{"compound": "the reaction CH3OH* → CH3O* + H* on Rh(111) precovered with 1.9 (EtCp) per nm²", "system": "1.57 nm² cell", "method": "rev-vdW-DF2", "remark": "this method missed its lab check on clean surfaces' barriers; it binds differently on the clean surface; the clean surface's cell may differ in width", "transition-state destabilisation relative to the clean surface, both energies referenced to the gas (positive = less stable) [eV]": 0.00}
{"compound": "formation of SiH3* and Cl* from SiH3Cl* on the Co/Si-terminated CoSi(100) slab with CO preadsorbed at a surface density of 3.4 nm⁻²", "system": "1.17 nm² of surface per periodic cell", "method": "RPBE//rev-vdW-DF2", "remark": "the barrier may be too high, as the path starts above the reactants' lowest state; the clean surface's value is doubtful", "transition-state destabilisation relative to the clean surface, both energies referenced to the gas (positive = less stable) [eV]": 0.13}
{"compound": "reaction Ni(iPr-amd)2* → Ni(CH3CH(CH3)NC(CH2)NCH(CH3)CH3)(iPr-amd)* + H* on Ni/Si-terminated NiSi(111) precovered with 3.9 CH3 per nm²", "system": "1.54 nm² cell, iPr-amd: N,N'-diisopropylacetamidinate", "method": "RPBE//rev-vdW-DF2", "remark": "the surface itself rearranges; the layer rearranges into a higher form than its reference, and a lower one may exist; the clean surface was searched harder than the layer; it binds differently on the clean surface", "transition-state destabilisation relative to the clean surface, both energies referenced to the gas (positive = less stable) [eV]": 3.78}
{"compound": "reaction Ru(MeCp)2* → Ru(MeCp)* + (MeCp)* on Ru(0001) precovered with 10.1 H per nm²", "system": "1.59 nm² of surface per periodic cell", "method": "optB88-vdW//rev-vdW-DF2", "remark": "the same calculation in rev-vdW-DF2 missed its lab check on clean surfaces' barriers; the search may have missed a lower arrangement of the layer; the clean surface was searched harder than the layer; DFT didn't follow the whole path; the clean surface's value is doubtful", "transition-state destabilisation relative to the clean surface, both energies referenced to the gas (positive = less stable) [eV]": 0.36}
{"compound": "reaction Ir(cod)(Cp)* + O* → Ir(cyclo[CCHCHCHCH])(cod)* + OH* on Ir(211) precovered with 7.7 O per nm²", "system": "1.82 nm² cell, cod: 1,5-cyclooctadiene", "method": "rev-vdW-DF2", "remark": "this method missed its lab check on clean surfaces' barriers; the barrier may be too low, as DFT didn't follow the whole path; the clean surface was searched harder than the layer; it binds differently on the clean surface; the clean surface's cell may differ in width", "transition-state destabilisation relative to the clean surface, both energies referenced to the gas (positive = less stable) [eV]": 2.45}
{"compound": "AlH(CH3)2(a) → Al(CH3)2(a) + H(a) on Al-terminated RuAl(100) predosed to a coverage of 16.7 O atoms/nm²", "system": "1.07 nm² of surface per periodic cell", "method": "RPBE//rev-vdW-DF2", "remark": "the layer has a lower arrangement that the search missed; the surface itself rearranges; the layer rearranges into a lower form than its reference; only an estimate, as no saddle converged; it binds differently on the clean surface", "transition-state destabilisation relative to the clean surface, both energies referenced to the gas (positive = less stable) [eV]": -0.90}
{"compound": "Ta(CH3)3Cl2(a) → Ta(CH3)3Cl(a) + Cl(a) on Si-terminated TaSi2(10-12) predosed to a coverage of 6.5 I atoms/nm²", "system": "1.53 nm² of surface per periodic cell", "method": "RPBE//rev-vdW-DF2", "remark": "the saddle has no imaginary mode on a rigid slab; the surface itself rearranges; the layer rearranges into a higher form than its reference, and a lower one may exist; the search may have missed a lower arrangement of the layer; the saddle is mainly another motion than the bond's breaking; it binds differently on the clean surface", "transition-state destabilisation relative to the clean surface, both energies referenced to the gas (positive = less stable) [eV]": 1.89}
{"compound": "dissociation of adsorbed HCl into adsorbed Cl and H on the Si-terminated (112) surface of tetragonal WSi2 at an initial nitrogen coverage of 7.2 atoms/nm²", "system": "1.24 nm² of surface per periodic cell", "method": "optB88-vdW//rev-vdW-DF2", "remark": "the same calculation in rev-vdW-DF2 missed its lab check on clean surfaces' barriers; the saddle has no imaginary mode on a rigid slab; the surface itself rearranges", "transition-state destabilisation relative to the clean surface, both energies referenced to the gas (positive = less stable) [eV]": -0.19}